formula; space group; theory; volume [Å³ per atom]
SnTiSrBaO6; F-43m, no. 216; PBEsol+U; 13.0